DFT results

Q: What does ωB97M-V/SMD//B3LYP-D4 give for HOCl-mediated oxidation of the silicon model compound Si(SiH3)3–H at the Si–H bond in aqueous solution (3 further explicit waters, etchant at 1 mol/L, one-step oxidation) (remark: this method missed its lab check)?
A: The relative electronic energy of the pre-reactive complex (separated reactants set to zero) is -25.0 kJ mol⁻¹, the electronic energy of the transition state relative to the separated reactants (Si-O forms, H-O forms, Si-H breaks, O-Cl breaks and 2 H transfers) is 101.5 kJ/mol and the ΔE_elec of the product complex vs. separated reactants is -375.1 kJ mol⁻¹.

Task: estimate the r2SCAN+rVV10 result for Sc/W co-doped tetragonal HfO2 (P42/nmc) with 6.25% Sc and 3.12% W on the cation sites (stress-free, one quasi-random Hf29Sc2WO64 cell).
Answer: average Bader charge per Sc atom 2.14 e, average Bader charge per Hf atom 2.74 e, average Bader charge per W atom 3.09 e and average Bader charge per O atom -1.36 e

Q: What does one-shot HSE06 on r2SCAN+rVV10 orbitals and geometries give for a slab model of the tetragonal HfO2 (101) surface (P42/nmc, free-standing, 6 cation layers) (indexed on a 3.6 × 3.6 × 5.2 Å cell, bare, doped with 2 Y for Hf and 1 O vacancy per 45 Å² cell, dopants in the second cation layer) (remark: not checked against measurements; the doped film is only metastable)?
A: The energy of solution of cubic bixbyite Y2O3 with formation of monoclinic HfO2 is -0.729 eV per Y.

Q: What does r2SCAN + T-matrix and Boltzmann transport give for the Si_i defect in zinc-blende GaAs (charge +2, no free-carrier scattering) (remark: this method missed its lab check on dopants that give free carriers; the defect's scattering is probably a little low)?
A: The κL at 300 K with 1 × 10¹⁷ defects/cm³ is 42.5 W/(m·K), the κ_lat(300 K) at a defect concentration of 1×10¹⁸ cm⁻³ is 42.1 W/(m·K), the phonon thermal conductivity at 300 K and a defect density of 1 × 10¹⁹ cm⁻³ is 39.1 W/(m·K), the lattice thermal conductivity at 300 K for a defect concentration of 1 × 10²⁰ cm⁻³ is 27.5 W/(m·K) and the lattice thermal conductivity at 300 K for a defect concentration of 1 × 10²¹ cm⁻³ is 14.0 W/(m·K).